compound & space group & functional & result \\
\hline
LaCF & C2/m, no. 12 & r2SCAN+rVV10 & K$_0$ 96 GPa \\
SiTeS & P2$_1$/c, no. 14 & derived from r2SCAN and from diffusion Monte Carlo on cohesion (with LDA's fixed nodes) & cohesive energy density (CED) from diffusion quantum Monte Carlo 0.120 eV/Å³ \\